Calculated properties

LaLuTiO5 (#14)
functional: HSE
net magnetic moment μ: 0.00 μ_B/atom

SrY2Ge4O12 (201) (#125)
functional: r²SCAN
remark: may be polar
surface energy γ: 1.30 J m⁻²

BePo (#186)
functional: r²SCAN+rVV10
G: 35 GPa
tensile modulus: 85 GPa

AlVO4 (#148)
functional: HSE
computed band gap: 4.53 eV

MoPt8 (411) (#139)
functional: r²SCAN
surface energy γ: 1.94 J m⁻²

La2YMgSiN5 (#2)
functional: HSE
computed band gap: 1.16 eV

Pb2Sc4Ta3N6 (#160)
functional: r²SCAN
ρ_calc: 9.70 g/cc
ΔE vs. competing phases: 144 meV per atom
cohesive energy of the solid: 6.40 eV atom⁻¹
density of states at the Fermi level: 0.22 per eV per atom

Ba2HfTaO6 (P-3m1), (0001) surface
functional: r²SCAN
surface energy γ: 1.39 J m⁻²

LaY2O4 (#166)
functional: r²SCAN
enthalpy of formation: -3.54 eV atom⁻¹

Zr5In4 (#139)
functional: r²SCAN
net magnetic moment μ: 0.00 μ_B/atom

cubic InN
functional: the study of doping limits (r²SCAN+rVV10, against HSE06's band edges)
VBM-referenced Fermi energy at the hole-doping limit: 0.06 eV
n-type doping limit below the CBM: -2.49 eV

double perovskite LiLa2SbO6 (112)
functional: r²SCAN
surface energy γ: 1.13 J m⁻²

HfTaMn2Co4Sb4 (I-4)
functional: r²SCAN
bulk elastic modulus: 133 GPa

Sc5As2S (111) (#62)
functional: r²SCAN
surface energy γ: 1.22 J m⁻²

Sr2AgAsI2 (#194), neutral iodine vacancy defect (Vac_I)
functional: r²SCAN+rVV10
vacancy-induced Δμ_tot: 1 Bohr magnetons

NaW3CN3 (#164)
functional: r²SCAN
G: 172 GPa
tensile modulus: 420 GPa